Formula & Symmetry & Case & Functional & Remark & Result \\
\hline
Zn₂(BO₃)(OH) & P2₁, no. 4 & holes & HSE06 + spin-orbit coupling & - & S at carrier concentration 1e+18 cm⁻³ and T = 600 K 789 μV/K; S at carrier concentration 1e+19 cm⁻³ and T = 600 K 591 μV/K; S at carrier concentration 1e+20 cm⁻³ and T = 600 K 392 μV/K; S at carrier concentration 1e+21 cm⁻³ and T = 600 K 194 μV/K \\
SrCu4Sn2 & I4/mcm & electrons & r²SCAN + spin-orbit coupling & The undoped crystal's own electrons and holes change the coefficient by 10 μV/K or more up to 10²¹ per cm³ at 300 K, up to 10²¹ at 600 K and up to 10²¹ at 900 K, and the second set's often at heavier doping and lower temperature too. Those values, of which some even have their sign reversed, hang on the overlap, and on giving electrons and holes the same relaxation time. r2SCAN can close a real gap & S at carrier concentration 1e+18 cm⁻³ and T = 600 K -2 μV/K; S at carrier concentration 1e+19 cm⁻³ and T = 600 K -2 μV/K; S at carrier concentration 1e+20 cm⁻³ and T = 600 K -2 μV/K; S at carrier concentration 1e+21 cm⁻³ and T = 600 K 1 μV/K \\
Rb4SnO4 & P-1 & at 300 K & r2SCAN meta-GGA & - & 50% quantile of the κ_L-weighted phonon frequency distribution for a 100 nm grain size 33 1/cm; 90% quantile of the κ_L-weighted phonon frequency distribution for a 100 nm grain size 129 1/cm \\
InGa7As8 & F-43m & In 3d5/2 core level & HSE06 hybrid DFT & - & BE relative to the VBM 441.16 eV \\
GeAsSe & Pnna, no. 52 & free carriers (electrons) & r²SCAN + spin-orbit coupling & - & S at carrier concentration 1e+18 cm⁻³ and T = 900 K -700 μV/K; S at carrier concentration 1e+19 cm⁻³ and T = 900 K -502 μV/K; S at carrier concentration 1e+20 cm⁻³ and T = 900 K -306 μV/K; S at carrier concentration 1e+21 cm⁻³ and T = 900 K -121 μV/K \\
SrZn₂O₃ & Immm, no. 71 & free carriers (electrons) & r²SCAN + spin-orbit coupling & - & S at carrier concentration 1e+18 cm⁻³ and T = 900 K -486 μV/K; S at carrier concentration 1e+19 cm⁻³ and T = 900 K -291 μV/K; S at carrier concentration 1e+20 cm⁻³ and T = 900 K -121 μV/K \\
MgHfN₂ & R3̄m, no. 166 & - & r2SCAN meta-GGA & - & average ħω_LO 79 meV \\
Mg6ZnVO8 & P4/mmm & at 600 K & r²SCAN+U & - & cubic anharmonic force as a percentage of the harmonic force at classical thermal displacements 19; percent of heat-carrying phonon scattering due to four-phonon processes 12 \\